First-principles data

According to HSE06 hybrid DFT, Os at the Zn position in wurtzite zinc(II) oxide (No. 186) (charge +3, spin 1/2, about Cs symmetry, nucleus: O with 4 Zn at 1.93 to 1.99 Å, 3.94 Å from the atom with the most spin, mean of 2 alike) has an isotropic ¹⁷O hyperfine constant A_iso of -2.96 MHz, an A_dip(¹⁷O) (A∥ = A_iso + 2A_dip) of -0.87 MHz, an electric quadrupole interaction constant eQV_zz/h of O-17 of -0.47 MHz, a quadrupole asymmetry parameter of 0.55, a spin density integrated over the atom's Voronoi cell of 0.004 electrons and a spin-up minus spin-down p occupation in the atom's PAW sphere of 0.003 electrons.
According to r2SCAN+rVV10, the band of the scissor of NH2 bonded to Si (3 modes per cell) at the reacting site after the step N-H* + HfBr4 → N-HfBr3* + HBr on (0001) surface of β-Si3N4 bearing 6.0 NH2 and 6.0 NH per square nanometer (computational cell 1.5 nm² in area) (remark: not checked against measurements; the product may have lower forms) has an infrared intensity per cell for polarization perpendicular to the surface of 57 km/mol.
At the LAK on r2SCAN geometries level, a Ga atom (bonded to 4 O at 1.86 to 1.91 Å) in amorphous Ga-Zn mixed oxide with a molar Ga-to-Zn ratio of 1:1 (defect-free quenched configuration #3) (remark: such values missed their lab check; a learned potential made the glass; the sign means little, as η is near 1) shows a ⁷¹Ga QCC (C_Q) of -20.3 MHz.
According to rev-vdW-DF2, Ir(cyclo[C(CH2)CHCHCHCH])(cod) adsorbed on Ir(100) (cod: 1,5-cyclooctadiene) (remark: this method missed its lab check; an adsorbate's ring lies on the surface, and has nearly left its metal) has a formation energy relative to Ir(s), CH4(g) and H2(g) of 10.19 eV.
At the binary-encounter-Bethe (BEB) theory on G0W0 levels//ωB97X-D3(BJ) level, gaseous BMe(OMe)2 (name: dimethoxy(methyl)borane) (remark: not checked against measurements) shows an electron energy E_max at peak ionization cross section of 80 eV.
According to HSE06 on r2SCAN geometries, an O atom (bonded to 3 Ga; to 3 Ga and 1 Zn without the defect; 3.80 Å from the defect) at interstitial H (charge -1; as a hydroxyl; nearest metals Zn at 2.4 Å, In at 2.7 Å, In at 2.8 Å, In at 2.8 Å and Ga at 3.4 Å) in a-InGaZnO (In:Ga:Zn = 4:2:3) (remark: such values missed their lab check; a learned potential made the glass; it may ionize in a larger cell; metals trap two of the electrons, and in HSE06 such forms are almost never as stable as charge +1; includes a lasting rearrangement of the glass) has a ¹⁷O quadrupole coupling constant (C_Q) of 4.44 MHz.
At the r2SCAN+rVV10 level, the band of the Ta-Cl stretch of Cl bonded to Ta (one mode per cell) at the reacting site after the step TaCl5 → TaCl4* + Cl* on bare Ru(0001) surface (computational cell 1.0 nm² in area) (remark: such values missed their lab check in r2SCAN+rVV10; the product may have lower forms) shows an ω_harm of 369 cm^-1.
At the LDA on r2SCAN+rVV10 geometries level, a free-standing (010) slab of polar orthorhombic (Pca21) Hf0.5Zr0.5O2 with 6 cation layers (P along c, Hf and Zr ordered on alternate planes, 2 NH substituted for as many O per 27 Å² on each face) (remark: not checked against measurements; sensitive to the arrangement of H) shows an abs. face-to-face vacuum-level offset of 0.02 eV.
At the rev-vdW-DF2 level, the Rh(100) surface reaction Rh(cod)* + O* → Rh* + cyclo[CH(O)CH2CH2CHCHCH2CH2CH]* (cod: 1,5-cyclooctadiene) (remark: the saddle is only one stage's, and another may be higher; DFT didn't follow the whole path) shows a Rh-C separation at the saddle point for the dissociating bond of 2.05 Å, a d(C–O) at the transition state for the incipient bond of 2.04 Å, a magnitude of the imaginary frequency at the transition state in the rigid-slab approximation of 332 cm^-1, a q_ads(TS), net Bader charge of -0.58 e and a zero-point energy correction to the forward activation energy of -0.08 eV.
According to RPBE//r2SCAN+rVV10, the etch step (*O)SiF3 + FNO(g) → *ONO + SiF4(g) (FNO breaking the last Si-O back bond; once the site has reacted with 2 HF) on α-cristobalite SiO2(101) surface with 4.9 single silanols/nm² (simulation box with 1.63 nm² in-plane area) (remark: r2SCAN+rVV10 missed its lab check on barriers; a lower path may exist; the saddle may be that of another motion) has a reaction barrier measured from the adsorbed initial state of 0.97 eV, a transition-state energy relative to the separated reactants of 0.89 eV and an energy barrier for the back reaction from the adsorbed product complex of 0.77 eV.
At the r2SCAN ΔSCF level, an O atom (neighbours Ga at 1.79 Å (which has 4 O), In at 2.03 Å (4 O), Zn at 2.12 Å (4 O); 2.84 Å from the defect) at interstitial H (charge -1; as H on metal; nearest metals Ga at 1.7 Å, In at 2.1 Å, Zn at 3.5 Å, Ga at 3.6 Å and Ga at 3.8 Å) in a-InGaZnO (In:Ga:Zn = 1:2:1) (remark: not checked against measurements; a learned potential made the glass; usually not the lowest form at this charge; includes a lasting rearrangement of the glass; without the cell's charged background, about 0.2 eV higher per unit of positive charge) shows a core-electron binding energy shift ΔCEBE of O 1s from the O mean in the defect-free film of -0.42 eV.
According to G0W0@ωB97X-D3(BJ)//ωB97X-D3(BJ), gaseous Ge(NH2)2 (name: diamidogermanium) (remark: not checked against measurements) has a binding energy of occupied level 8 counted down from the HOMO, degenerate levels counted once of 25.9 eV and a binding energy of occupied level 9 counted down from the HOMO, degenerate levels counted once of 26.6 eV.
At the rev-vdW-DF2 level, the band of the C-H stretch of CH bonded to two C and Cu (one mode per cell) at the reacting site after the step aniline → NHPh* + H* (aniline dissociates at a bond to H) on bare Cu(111) surface (computational cell 0.9 nm² in area) (remark: not checked against measurements; the product may have lower forms) shows an infrared intensity per cell for polarization perpendicular to the surface of 0.5 km/mol.
At the r2SCAN meta-GGA level, the Al_Si substitutional defect at the (103) symmetric [010]-tilt grain boundary in C11b WSi2 (1.00 nm² per solute atom) (remark: not checked against measurements) shows a segregation energy at the free surface for the solute in its preferred site on either fracture surface, zero at a substitutional site in bulk WSi2 (negative = segregates) of 0.10 eV.
At the RPBE on rescaled rev-vdW-DF2 geometries level, atomic F on the ferromagnetic Co(0001) surface (2.1 F atoms/nm², most stable site) (remark: the same calculation in rev-vdW-DF2 missed its lab check on pure metals) shows an E_ads(F) with μ_F = E(HF, g) − ½ E(H2, g), negative if exothermic of -0.34 eV.
At the binary-encounter-Bethe (BEB) theory on G0W0 levels//ωB97X-D3(BJ) level, gaseous GeHF3 (name: trifluorogermane) (remark: not checked against measurements) shows an electron energy E_max at peak ionization cross section of 108 eV.